First-principles data

1. NbO8TaV2 in C222, -4.5% (001) biaxial strain: PBE density of states within about 0.4 eV of the Fermi level 0.490 states/eV per atom, spin polarisation near the Fermi level 88.28 %, largest spin moment on one atom 1.705 μB, energy relative to the unstrained cell 29.79 meV/atom, mean in-plane stress, positive in tension -8.165 GPa
2. FeCo2B in Pnma: PBE density of states within about 0.4 eV of the Fermi level 0.919 states/eV per atom, spin polarisation near the Fermi level -51.77 %, largest spin moment on one atom 2.326 μB
3. Ge3P8Si3 in Pm: PBEsol (remark: doubtful) density of states within about 0.4 eV of the Fermi level 0.206 states/eV per atom
4. Ag9InSn2 in P-6m2, +1.2% (11-20) biaxial strain: PBE density of states within about 0.4 eV of the Fermi level 0.317 states/eV per atom, energy relative to the unstrained cell 0.808 meV/atom, mean in-plane stress, positive in tension 0.836 GPa
5. Ir2O8RuW in Cmmm: LDA density of states within about 0.4 eV of the Fermi level 0.417 states/eV per atom
6. In2V2O3S3 in C2, spins alternating (100) planes: PBE density of states within about 0.4 eV of the Fermi level 0.457 states/eV per atom, largest spin moment on one atom 1.187 μB, energy relative to the ferromagnetic start 76.93 meV per V atom
7. CuI2P2Ru2 in F-43m, +1% uniaxial strain parallel to [111]: PBE density of states within about 0.4 eV of the Fermi level 0.441 states/eV per atom, energy relative to the unstrained cell 0.528 meV/atom
8. MgNaO3P in Cmcm: PBEsol (remark: doubtful) density of states within about 0.4 eV of the Fermi level 0.604 states/eV per atom
9. Li2CuS2 in I-4: vdW-DF2 (remark: doubtful) density of states within about 0.4 eV of the Fermi level 0.635 states/eV per atom
10. Bi6GaIn5 in P-4m2, +0.75% (100) biaxial strain: PBEsol (remark: doubtful) density of states within about 0.4 eV of the Fermi level 0.270 states/eV per atom, energy relative to the unstrained cell 0.440 meV/atom
11. Co2SSe in P-4m2: PBE density of states within about 0.4 eV of the Fermi level 1.004 states/eV per atom
12. Se2SnZn in I4/mcm: PBE density of states within about 0.4 eV of the Fermi level 0.396 states/eV per atom
13. Fe2IrNi3B6 in Amm2: r2SCAN density of states within about 0.4 eV of the Fermi level 0.287 states/eV per atom, spin polarisation near the Fermi level -3.59 %, largest spin moment on one atom 1.795 μB
14. Co4NiSi10 in I4/m: LDA (VWN) density of states within about 0.4 eV of the Fermi level 0.282 states/eV per atom
15. Ni5CuAl6 in Cmmm, +3.6% shear strain between [001] and [100]: r2SCAN density of states within about 0.4 eV of the Fermi level 0.333 states/eV per atom
16. CoPRe in Pnma: PBE density of states within about 0.4 eV of the Fermi level 0.815 states/eV per atom
17. Bi2NbO6 in Pbca, at 10 GPa: r2SCAN density of states within about 0.4 eV of the Fermi level 0.366 states/eV per atom
18. Nb3NiSe6 in P6_322: PBE (remark: not the ground state) density of states within about 0.4 eV of the Fermi level 0.569 states/eV per atom, spin polarisation near the Fermi level -0.81 %, largest spin moment on one atom 0.720 μB
19. AlAsGaN in P3m1, +2% (0001) biaxial strain: PBE density of states within about 0.4 eV of the Fermi level 0.098 states/eV per atom, energy relative to the unstrained cell 6.967 meV/atom, mean in-plane stress, positive in tension 3.176 GPa
20. Ge7Mo4Si in Pm, +1% (001) biaxial strain: PBEsol density of states within about 0.4 eV of the Fermi level 0.141 states/eV per atom, energy relative to the unstrained cell 3.139 meV/atom, mean in-plane stress, positive in tension 3.521 GPa
21. Sb4Si3 in P6_3: PBEsol density of states within about 0.4 eV of the Fermi level 0.197 states/eV per atom, energy relative to the P63/m structure -26.12 meV/atom
22. ZrCo6Ge6 in P6/mmm, +3% biaxial strain in the (0001) plane: LDA density of states within about 0.4 eV of the Fermi level 0.762 states/eV per atom, energy relative to the unstrained cell 24.14 meV/atom, mean in-plane stress, positive in tension 9.560 GPa
23. CoMn3Ni8 in P4/mmm, strained +3.38% in shear between [001] and [100]: LDA density of states within about 0.4 eV of the Fermi level 1.199 states/eV per atom, spin polarisation near the Fermi level 30.58 %, largest spin moment on one atom 2.692 μB, energy relative to the unstrained cell 5.690 meV/atom, shear stress 5.321 GPa
24. CGeSi2 in P3m1: rev-vdW-DF2 density of states within about 0.4 eV of the Fermi level 0.219 states/eV per atom
25. BCTa4 in I422: revPBE density of states within about 0.4 eV of the Fermi level 0.433 states/eV per atom
26. CdFeO2 in Pmmm: PBE density of states within about 0.4 eV of the Fermi level 0.662 states/eV per atom, largest spin moment on one atom 3.529 μB
27. MoN4Ti4V3 in Pmm2, +3% (010) biaxial strain: LDA density of states within about 0.4 eV of the Fermi level 0.769 states/eV per atom
28. HfN2Ti3 in Pmn2_1, -1.2% (001) biaxial strain: PBEsol density of states within about 0.4 eV of the Fermi level 0.503 states/eV per atom, energy relative to the unstrained cell 4.038 meV/atom, mean in-plane stress, positive in tension -4.081 GPa
29. CrMo2N6W3 in C2/m, +2.4% (001) biaxial strain: PBE density of states within about 0.4 eV of the Fermi level 0.473 states/eV per atom, spin polarisation near the Fermi level 12.94 %, largest spin moment on one atom 2.153 μB, energy relative to the unstrained cell 23.47 meV/atom, mean in-plane stress, positive in tension 15.11 GPa
30. Al3RuTi2 in I-4m2, +1.2% (001) biaxial strain: PBEsol density of states within about 0.4 eV of the Fermi level 0.556 states/eV per atom, energy relative to the unstrained cell 2.064 meV/atom, mean in-plane stress, positive in tension 1.972 GPa
31. Mo3N6TaW2 in P3m1, +1.5% (11-20) biaxial strain: PBEsol density of states within about 0.4 eV of the Fermi level 0.678 states/eV per atom, energy relative to the unstrained cell 6.626 meV/atom, mean in-plane stress, positive in tension 6.123 GPa
32. orthorhombic Cu2GeSe3: PBE+D3(BJ) density of states within about 0.4 eV of the Fermi level 0.224 states/eV per atom